Calculations on tetragonal MgCoAl2 (P42/mnm) with DFT-PBE yield a density ρ of 3.50 g/cm³, an energy above the lowest-energy combination of other phases of 80 meV per atom, an atomization energy per atom of 3.63 eV atom⁻¹ and a D(EF) of 0.43 per eV per atom.